First-principles data

Crystal	Symmetry	Functional	Volume from machine-learning force field relaxation without DFT refinement [Å^3/atom]	Formation energy (MLIP relaxation, no DFT) [eV per atom]	ML-predicted energy above hull at the ML-relaxed geometry [meV atom⁻¹]
orthorhombic TiSi (titanium monosilicide)	Cmcm, no. 63	a learned potential, which relaxed it where DFT didn't	14.68	-0.705	-28
hexagonal TiN (titanium mononitride)	P6_3/mmc, no. 194	a learned potential, which relaxed it where DFT didn't	9.52	-1.718	78
Sr2Mg2Rh	P21/m	a learned potential, which relaxed it where DFT didn't	30.95	-0.240	6
orthorhombic Li2MgIn3	Pmma, no. 51	a learned potential, which relaxed it where DFT didn't	20.25	-0.231	30